## BaSc2SnO6 (R32)
PBE results
calculated band-gap energy: 1.2 eV

## HfSi$_4$Ti (#38), +0.75% uniaxial strain parallel to [100]
LDA (VWN) results
calculated band-gap energy: 0.0 eV

## CHf$_2$N$_4$Zr$_3$ (#107), +2% uniaxial strain parallel to [110]
revTPSS results
calculated band-gap energy: 0.0 eV

## CdSnO3 (R32), +1.6% biaxial strain in the (11-20) plane, other dimensions held
PBE results
calculated band-gap energy: 0.4 eV
lab value: unstrained CdSnO3 (perovskite): band gap 3.0 eV

## CaMgCl4 (P4/mmm)
HSE06 results
calculated band-gap energy: 4.5 eV

## F$_2$Li (#64), constrained to the AgF$_2$ lattice
HSEsol results
calculated band-gap energy: 0.0 eV

## C$_2$HfSi (#186), +1.6% (0001) biaxial strain
r²SCAN results
calculated band-gap energy: 1.6 eV

## AsGeLaPt$_2$ (#25)
LDA results
calculated band-gap energy: 0.0 eV